According to r2SCAN+rVV10, the etch step (*O)SiF3 + PF5(g) → *OPF4 + SiF4(g) (PF5 breaking the last Si-O back bond; once the site has reacted with 2 HF) on a-SiO2 surface with OH coverage of 4.1 nm⁻² (Si site, reactant r(Si-F) = 1.56, 1.57, 1.57 Å and r(Si-O) = 1.60 Å, rupture of the 1.60 Å bond, A_cell = 1.45 nm²) (remark: not checked against measurements; one patch of a glass that a learned potential made; one site of one small amorphous model; the surface is metastable, as it has a lower form) has a pre-reaction adsorption energy (negative = favorable) of -0.47 eV, a ΔE_rxn with reactants and products at infinite separation of 0.09 eV, a reaction energy from separated reactants to separated products at the most favorable site found of -0.15 eV and a reaction energy from separated reactants to adsorbed products of -0.28 eV.
According to rev-vdW-DF2//r2SCAN+rVV10, the reaction Ge2H6(g) → Ge2H5* + H* (dissociative adsorption) at two top atoms that surface each other across a trough (bare Si and bare Si) on H-covered Si(110) surface, apart from the reacting sites (1.25 nm² slab cell) (remark: not checked against measurements) has an adsorption energy prior to reaction, negative for binding of -0.49 eV and a product energy referenced to the separated reactants of -2.63 eV.
At the ωB97M-V//r2SCAN+rVV10 level, the etch step (*N)2(*NH)Si(OH) + HCOOH(g) → (*N)2Si(OCHO)(OH)···*NH2 (HCOOH adding across the Si-N back bond (to *NH)) on β-Si3N4(0001) with 6.0 NH2 and 6.0 NH per nm² (1.50 nm² cell) (remark: not checked against measurements) shows a pre-reaction adsorption energy, negative for a bound state of -0.72 eV.
According to RPBE//r2SCAN+rVV10, the reaction SiH4(g) → SiH3* + H* (dissociative adsorption) at the two atoms of one dimer (bare Si and bare Si) on clean 2×1-reconstructed Si(001) surface with one P atom at the nearest like surface site to which the reaction site is not bonded (2.36 nm² slab cell) (remark: not checked against measurements) has an adsorption energy prior to reaction, negative for binding of 0.04 eV and a product energy referenced to the separated reactants of -1.75 eV.
At the r2SCAN+rVV10 level, the reaction Mo(CO)6 → Mo(CO)5* + CO (neutral ligand's displacement) on hydroxylated m-HfO2(-111) (2.3 terminal OH nm⁻², 2.3 bridging OH nm⁻²) (1.31 nm² slab cell) (remark: not checked against measurements; a more strongly bound state lies off this path) shows an adsorption energy prior to reaction, negative for binding of -0.94 eV.
At the rev-vdW-DF2//r2SCAN+rVV10 level, the reaction SiH3CH3(g) → SiH2CH3* + H* (dissociative adsorption) at the two atoms of one dimer (bare Si and bare Si) on clean Si(001)-2×1, with one C atom in the nearest like top site that isn't bonded to the site (2.36 nm² cell) (remark: not checked against measurements) shows an adsorption energy prior to reaction, negative for binding of -0.51 eV and a product energy referenced to the separated reactants of -2.14 eV.
According to RPBE//r2SCAN+rVV10, the reaction GeH4(g) → GeH3* + H* (dissociative adsorption; GeH3 goes to the Ge atom and H to the Si atom) at the two atoms of one dimer (bare Si and bare Ge) on H/Si(001)-(2×1), H-covered everywhere but the reaction site (2.36 nm² slab cell) (remark: not checked against measurements) has an adsorption energy prior to reaction, negative for binding of 0.00 eV and a product energy referenced to the separated reactants of -1.60 eV.
According to r2SCAN+rVV10, the reaction B2H6(g) → BH3* + BH3(g) (dissociative adsorption) at two bonded surface atoms (bare Ge and bare Ge) on H-covered Ge(110) surface, apart from the reacting sites (1.36 nm² slab cell) (remark: not checked against measurements) has an adsorption energy prior to reaction, negative for binding of -0.29 eV, an energy of the separated products relative to the separated reactants of 1.04 eV and a reaction energy at the most stable site found, from separated reactants to separated products of 0.95 eV.
At the RPBE//r2SCAN+rVV10 level, the reaction O-H* + HfCl4 → O-HfCl3* + HCl (first ligand exchange) on hydroxylated rutile SnO2(110) with 4.7 terminal and 4.7 bridging OH groups per nm² (1.29 nm² slab cell) (remark: not checked against measurements; a more strongly bound state lies off this path; sensitive to the slab's thickness) shows an adsorption energy prior to reaction, negative for binding of -0.13 eV.
According to HSE06-D3(BJ)//r2SCAN+rVV10, the reaction BH3(g) → BH2* + H* (dissociative adsorption; BH2 goes to the B atom and H to the Ge atom) at the two atoms of one dimer (bare Ge and bare B) on 2×1 reconstruction of the clean Ge(001) surface (2.56 nm² slab cell) (remark: not checked against measurements) has an adsorption energy prior to reaction, negative for binding of -2.12 eV and a product energy referenced to the separated reactants of -1.68 eV.
At the rev-vdW-DF2//r2SCAN+rVV10 level, the reaction O-Mg(C5H5)* + H2O → O-Mg(OH)* + CpH (co-reactant's ligand exchange; following O-H* + MgCp2 → O-Mg(C5H5)* + CpH; the grafted Mg is bonded to one O and two OH of the surface) on hydroxylated MgO(111), with 13.1 bridging OH per nm² (0.91 nm² cell) (remark: not checked against measurements) shows an adsorption energy prior to reaction, negative for binding of -0.70 eV, an energy of the separated products relative to the separated reactants of 0.22 eV, a reaction energy from separated reactants to adsorbed products, before desorption of -0.03 eV and a ΔE_des of the gaseous product of 0.25 eV.
According to HSE06-D3(BJ)//r2SCAN+rVV10, the reaction N-AlEt2* + NH3 → N-AlEt(NH2)* + C2H6 (co-reactant's ligand exchange; following N-H* + AlEt3 → N-AlEt2* + C2H6; the grafted Al is bonded to one N and one NH2 of the surface) on AlN(10-10), with one NH2 on each top Al and one H on each top N (0.93 nm² cell) (remark: not checked against measurements) has an adsorption energy prior to reaction, negative for binding of -0.42 eV, an energy of the separated products relative to the separated reactants of -0.60 eV, a reaction energy at the most stable site found, from separated reactants to separated products of -1.24 eV, a reaction energy from separated reactants to adsorbed products, before desorption of -0.91 eV and a ΔE_des of the gaseous product of 0.31 eV.
At the r2SCAN+rVV10 level, the reaction NH3 → NH2* + H* (dissociative adsorption) on adsorbate-free Ir(111) (1.02 nm² slab cell) (remark: not checked against measurements) shows an adsorption energy prior to reaction, negative for binding of -1.40 eV and a product energy referenced to the separated reactants of -1.01 eV.
According to ωB97M-V//r2SCAN+rVV10, the etch step SOCl2(g) → Cl (on 1 Ti) + SOCl (on 1 O and 1 Ti) (SOCl2 breaking its S-Cl bond) on clean rutile TiO2(110) surface (lateral cell area of 1.15 nm²) (remark: not checked against measurements; sensitive to the slab's thickness) has a pre-reaction adsorption energy, negative for a bound state of -1.10 eV and an energy of reaction, separated reactants to product of -2.34 eV.